Simulation summary

An ordered alloy with B substituting for 1 of 16 Ge atoms in Ge (Fd-3m, cubic) (cell formula Ge15B, SG F-43m, charge 0, tensile axis [111], other σij = 0) was studied in r²SCAN, where its bond distance r_Ge–B (bond with the largest elongation, ε_tensile = 0%) equals 2.176 Å, its bond distance r_Ge–B (bond with the largest elongation, ε_tensile = 1%) equals 2.192 Å, its bond distance r_Ge–B (bond with the largest elongation, ε_tensile = 2.5%) equals 2.217 Å, its bond distance r_Ge–B (bond with the largest elongation, ε_tensile = 5%) equals 2.265 Å, its bond distance r_Ge–B (bond with the largest elongation, ε_tensile = 7.5%) equals 2.324 Å and its bond distance r_Ge–B (bond with the largest elongation, ε_tensile = 10%) equals 2.398 Å.